Simulation summary

Calculations on a copper-for-lanthanum substitution in hexagonal La2O3 [P-3m1] (charge -1, spin 1/2, about Cs symmetry, nucleus: O with 1 Cu at 1.93 Å and 3 La at 2.37 to 2.49 Å, 1.93 Å from the atom with the most spin, mean of 2 alike) with HSE06 yield a ¹⁷O A-tensor eigenvalue of smallest magnitude of -20.0 MHz, a ¹⁷O HFC principal value Aii (second largest in magnitude) of -20.2 MHz, a principal component of A(¹⁷O) with the largest absolute value of -54.8 MHz and a core-polarisation term of the isotropic ¹⁷O HFCC of 8.99 MHz.
With rev-vdW-DF2, we obtain for an ordered monolayer of the carboxylic acid C12H25NO2 (R-COOH → RCOO* + ½ H2, R = 11-aminoundecyl) on pristine (0001) facet of Co (Γ = 5.44 molecules nm⁻², 2/cell) (remark: not checked against measurements) a ΔE_rxn per molecule (vs uncoated surface + gas, negative if favourable) of -1.98 eV, an energy change per unit area on reaction of the gas with the uncoated surface (negative if energy is released) of -10.8 eV/nm² and a φ (uncoated substrate) of 5.23 eV.
Calculations on gaseous SiMeEt (name: ethyl(methyl)silicon) with G0W0@ωB97X-D3(BJ)//ωB97X-D3(BJ) (remark: not checked against measurements) yield a binding energy of occupied level 7, counted from the highest, with levels of like energy grouped of 20.4 eV, a binding energy of occupied level 8, counted from the highest, with levels of like energy grouped of 22.5 eV and a binding energy of occupied level 9, counted from the highest, with levels of like energy grouped of 24.2 eV.
Calculations on the removal of one surface atom as NH3(g) on rearranged NH2- and NH-terminated amorphous Si3N4 surface at an adsorbed HCl coverage of 1.7 nm⁻² (1.16 nm² slab cell) with RPBE//r2SCAN+rVV10 (remark: not checked against measurements; a rebuilt layer, which a real surface needn't reach; an upper bound; one patch of a glass that a learned potential made; the starting surface has a lower form) yield a lowest removal energy found among the sites, with any ligands supplied by the surface of 1.05 eV.